{"compound": "CsCuAl2Br8", "space_group": "P-3, no. 147", "method": "r2SCAN+rVV10", "formation energy per atom [eV atom⁻¹]": -1.3}
{"compound": "NiPtZnAl", "space_group": "F-43m, no. 216", "method": "DFT-r2SCAN", "perceptual lightness L*": 73, "CIELAB a*": 9, "color parameter b*": -3, "CIELAB chroma C*": 10}